r2SCAN run on amorphous InGaZnO4, Zn atom (bonded to 5 O; 3.73 Å from the defect) at an O vacancy holding two H (charge +2; as one H on metal and a hydroxyl; the missing O was bonded to 2 Ga and 1 Zn; nearest metals Ga at 1.8 Å, Ga at 1.9 Å, Zn at 2.5 Å, Zn at 3.9 Å and Ga at 3.9 Å) (remark: not checked against measurements; a learned potential made the glass; without the cell's charged background, about 0.2 eV higher per unit of positive charge; with the core hole its sign may differ) finished: initial-state contribution to the Zn 1s binding energy shift from the average over Zn atoms in the defect-free film = 0.12 eV, initial-state Zn 1s core-level binding energy shift relative to the same atom in the defect-free structure = -0.04 eV